DFT results

RPBE at r2SCAN's lattice run on 4H-carborundum in P63mc, No. 186, (Ga_Si–C_i) defect complex, 4H, q = +1, Cs symmetry finished: carbon–carbon bond distance in the defect centre = 1.263 angstrom
HSE06 at r2SCAN's lattice run on α-Al2O3 in R-3c, C on O's site next to C on O's site, charge -1, C1 symmetry finished: carbon–carbon bond distance in the defect centre = 1.591 angstrom
PBEsol at r2SCAN's lattice run on monoclinic hafnium(IV) oxide, (C_O–C_O) defect complex, q = +2, 3-coordinate O site, point group C1 finished: carbon–carbon bond distance in the defect centre = 1.259 angstrom